DFT results

Within ωB97M-V/SMD//B3LYP-D4 with no outer waters, [Zn(NH3)(H2O)5]²⁺ + NH3 ⇌ [Zn(NH3)2(H2O)4]²⁺ + H2O in water (remark: this method missed its lab check; the method's mean absolute error on like measurements is 8.1 log units) is found to have a log₁₀ K_bind (25 °C) of 4.0 and a standard Gibbs energy of reaction (ΔrG°) at 25 °C of -23.1 kJ mol⁻¹. Within PBE0-D3(BJ)/SMD//B3LYP-D4 with no outer waters, [TiF2(H2O)4]⁺ + F⁻ ⇌ [TiF3(H2O)3] + H2O in water (remark: the same calculation in ωB97M-V/SMD missed its lab check; the method's mean absolute error on like measurements is 8.8 log units) is found to have a log₁₀ K_bind (25 °C) of 16.5.